| compound | system | method | d_min(N_ads-Cu_surf) [Å] | largest Δd(C-N) on adsorption [Å] | largest-magnitude change in C-C bond length on adsorption (signed) [Å] | largest Δd(C-H) on adsorption [Å] |
|---|---|---|---|---|---|---|
| HNiPr2 adsorbed on the bare (111) facet of Cu | intact molecule, surface coverage 1.14 nm^-2 | r²SCAN+rVV10 | 2.19 | 0.035 | -0.016 | 0.010 |